First-principles data

Task: estimate the DFT (r2SCAN) result for a Zn atom (neighbours O at 1.97, 2.01, 2.06 and 2.08 Å; nearest metal Ga at 2.84 Å; 2.54 Å from the defect) at an O vacancy (charge +2; the missing O was bonded to 2 In and 2 Zn; nearest metals In at 2.4 Å, Zn at 2.4 Å, In at 2.4 Å, Zn at 2.5 Å and Zn at 3.2 Å) in InGaZnO$_{4}$ (amorphous, quench rate = 270 K/ps) (remark: such values missed their lab check; a learned potential made the glass).
Answer: nuclear quadrupole coupling constant C_Q of ⁶⁷Zn -15.0 MHz and quadrupolar asymmetry parameter η$_{Q}$ 0.79

Q: What does r2SCAN+rVV10 give for the reaction O-H* + SiMe3(NC4H8) → O-SiMe2(NC4H8)* + CH4 (first ligand exchange) on α-cristobalite SiO$_{2}$(101) with 4.9 Q3 silanols (single Si-OH) per nm² (1.63 nm² cell)?
A: The d(H–C) at the TS (bond formed) is 1.17 Å, the d(Si–O) at the TS (bond formed) is 2.96 Å, the TS bond length of the O–H bond that is cleaved is 1.67 Å, the TS bond length of the Si–C bond that is cleaved is 2.23 Å and the minimum possible magnitude of the imaginary frequency at the saddle point is 118 cm⁻¹.